Calculated properties

| formula | space group | system | theory | density of states within about 0.2 eV of the Fermi level [states/eV per atom] | spin polarisation near the Fermi level [%] | largest spin moment on one atom [μB] |
|---|---|---|---|---|---|---|
| Co-Ag compound CoAg | R-3m, rhombohedral | (11-20)-oriented surface, thickness t = 6.7 Å | DFT (PBE) | 1.035 | -70.37 | 1.909 |
| L10 FeNi(110) surface | P4/mmm, tetragonal | thickness t = 3.5 Å | AM05 | 1.038 | -61.11 | 2.873 |